Computed values

Crystal & System & Functional & Remark & Lower limit of log_10[R_uptake(Ru(0001))/R_uptake(La2O3)] at 150 °C & Lower limit of log_10[R_uptake(Ru(0001))/R_uptake(La2O3)] at 250 °C & Lower limit of log_10[R_uptake(Ru(0001))/R_uptake(La2O3)] at 350 °C & Upper bound for the uptake rate on Ru(0001) relative to that on La2O3, as log10, at 150 °C & Upper bound for the uptake rate on Ru(0001) relative to that on La2O3, as log10, at 250 °C & Upper bound for the uptake rate on Ru(0001) relative to that on La2O3, as log10, at 350 °C \\
\hline
bare Ru(0001) versus hydroxylated hexagonal La2O3(0001), with 10.0 OH per nm² & initial uptake of tricarbonyl(2,3-dimethylbutadiene)ruthenium with no inhibitor, P_prec = 10 Pa & transition-state theory on optB88-vdW//r2SCAN+rVV10 (no better than guessing on published processes) & r2SCAN+rVV10 missed its lab check on sticking probabilities; first steps on ideal surfaces, not a film's selectivity; the limits are for a further step that takes 1 s or no time; the slab has a lower form; this approach missed its lab check on selectivity; uptake on Ru(0001) may be too high & 3.5 & 4.1 & 4.4 & 7.0 & 9.6 & 9.8 \\